RPBE gives Ga diffusion along the Σ5 (210)[001] symmetric tilt grain boundary in fcc Rh (remark: the same calculation in r2SCAN missed its lab check) a segregation energy from its most stable site in bulk Rh (negative if bound) of -0.43 eV.